compound & symmetry & system & theory & remark & result \\
\hline
Fe$_{4}$Co$_{3}$Pt & #123 & - & r2SCAN & - & electronic density of states near the Fermi level (within about 0.4 eV) 0.625 states/eV per atom; spin polarisation of the electronic states near the Fermi level -56.23 %; maximum local spin moment 3.156 μB \\
Nb2CN & R-3m & Ti substituting for Nb, 12.5% Ti & AM05 & - & electronic density of states near the Fermi level (within about 0.4 eV) 0.320 states/eV per atom \\
TiPt$_{2}$PdSi$_{4}$ & #6 & Sb on the Si site (site 1 of 4), x_Sb = 25% & revPBE & - & electronic density of states near the Fermi level (within about 0.4 eV) 0.560 states/eV per atom \\
WReO4 & - & sheet & rev-vdW-DF2 & - & electronic density of states near the Fermi level (within about 0.4 eV) 0.369 states/eV per atom \\
LaAlRu & Imma & - & PBE+SOC & - & electronic density of states near the Fermi level (within about 0.4 eV) 0.737 states/eV per atom \\
Pt$_{3}$PdSi$_{2}$ & #38 & neutral Pd antisite on the Pt site (site 1 of 4), 36 atoms/cell & PBEsol & - & electronic density of states near the Fermi level (within about 0.4 eV) 0.192 states/eV per atom \\
half-Heusler MgCuBi & - & Sn on the Bi site, 1 out of 8 & PBEsol & - & electronic density of states near the Fermi level (within about 0.4 eV) 0.179 states/eV per atom \\
RhAl$_{5}$ & #38 & - & PBEsol & - & electronic density of states near the Fermi level (within about 0.4 eV) 0.384 states/eV per atom \\
Ti3Cr2N5 & C2/m & - & LAK & doubtful: the k-mesh, or the interpolation on it, may be too coarse & electronic density of states near the Fermi level (within about 0.4 eV) 0.330 states/eV per atom \\
Ir$_{4}$C & #221 & - & PW91 & - & electronic density of states near the Fermi level (within about 0.4 eV) 1.204 states/eV per atom \\
ordered In$_{0.75}$Ga$_{0.25}$As$_{0.5}$Sb$_{0.5}$ & #6 & Te on the As site (5-fold site), 1 out of 8 & PBEsol+D3(BJ) & - & electronic density of states near the Fermi level (within about 0.4 eV) 0.391 states/eV per atom \\
IrNiAs & #129 & - & r2SCAN & - & electronic density of states near the Fermi level (within about 0.4 eV) 0.209 states/eV per atom \\
ordered WGe$_{0.5}$Si$_{1.5}$ & #39 & Al on the Si site (next to 5 Si and 5 W), x_Al = 16.7% & WC & - & electronic density of states near the Fermi level (within about 0.4 eV) 0.238 states/eV per atom \\
Sr$_{3}$In & #225 & - & PBE+D3(BJ)+SOC & - & electronic density of states near the Fermi level (within about 0.4 eV) 0.771 states/eV per atom \\
GeSi$_{14}$C & #156 & neutral vacant Si site (site 3 of 14), 48 atoms/cell & PBEsol & - & electronic density of states near the Fermi level (within about 0.4 eV) 0.137 states/eV per atom \\
InGaSbAs & P3m1 & - & r2SCAN & - & electronic density of states near the Fermi level (within about 0.4 eV) 0.091 states/eV per atom \\
CoCuSi$_{4}$ & #166 & +4.5% biaxial epitaxial strain on (0001), i.e. {111} referred to the cubic parent cell & PBEsol & - & electronic density of states near the Fermi level (within about 0.4 eV) 0.337 states/eV per atom \\
NbVN$_{2}$ & #25 & - & optB88-vdW & doubtful: the average over energy may be far from the value at the Fermi level itself, and can even change the other way & electronic density of states near the Fermi level (within about 0.4 eV) 0.197 states/eV per atom \\
Fe$_{3}$CoNi$_{8}$ & #65 & neutral Co antisite on the Fe site (next to 2 Co and 10 Ni), 24 atoms/cell & r2SCAN & - & electronic density of states near the Fermi level (within about 0.4 eV) 0.617 states/eV per atom; spin polarisation of the electronic states near the Fermi level -55.23 %; total magnetic moment per cell 32.75 μB; maximum local spin moment 3.182 μB \\
anti-NiAs-type NbN & - & neutral vacant Nb site, 36 atoms/cell & RPBE & - & electronic density of states near the Fermi level (within about 0.4 eV) 0.270 states/eV per atom \\
TiP-type ZrAs & #194 & - & r2SCAN & - & electronic density of states near the Fermi level (within about 0.4 eV) 0.350 states/eV per atom \\
Ge$_{3}$Si$_{2}$C$_{3}$ & #156 & neutral vacant Ge site (site 2 of 3), 32 atoms/cell & PBE & - & electronic density of states near the Fermi level (within about 0.4 eV) 0.143 states/eV per atom \\
DyAl$_{2}$ & #227 & - & r2SCAN & doubtful & electronic density of states near the Fermi level (within about 0.4 eV) 2.349 states/eV per atom; spin polarisation of the electronic states near the Fermi level -79.64 % \\
ordered Hf$_{0.75}$Ti$_{0.25}$C & #166 & N on the C site (next to 3 Hf and 3 Ti), 1 out of 16 & PBE & - & electronic density of states near the Fermi level (within about 0.4 eV) 0.164 states/eV per atom \\